Computed values

r2SCAN gives monoclinic Ca2ZnP2 (P2_1/c) a Zn–P nearest-neighbor distance of 2.39 angstrom and a Ca–P nearest-neighbor distance of 2.88 angstrom.
r2SCAN predicts that cubic ScCoIrGa (F-43m) (remark: metallic, and in good metals electrons carry most of the heat) has an electronic thermal conductivity from the Wiedemann–Franz law at 300 K of 76 W/(m K), a bulk-to-shear modulus ratio of 2.20, a vl of 4.88 km s⁻¹, a transverse speed of sound of 2.59 km s⁻¹, an average sound velocity of 2.90 km s⁻¹, a Debye temperature of 355 K and a κph,min of 0.95 W/(m K).